HSE06 configuration-coordinate curves (equal parabolas), with PBE+U band edges corrected to HSE06 predicts that Al4Ga26In6N36:Sr has a barrier to hole capture of 0.131 eV.

VASP (PBE+U) predicts that Al8Ga25In3N36:Hg has a barrier to hole capture of 0.295 eV and a radiative electron capture coefficient of 0.275 10⁻¹³ cm³/s.

VASP (PBE+U) predicts that Zn in GaN has a barrier to hole capture of 0.0383 eV and a log10 of the hole capture coefficient of -4.74 cm³/s.

VASP (PBE+U) predicts that the Hg-O defect in Ga31In5N36 has a barrier to hole capture of 0.00180 eV, a luminescence energy of 2.11 eV and a radiative electron capture coefficient of 1.90 10⁻¹³ cm³/s.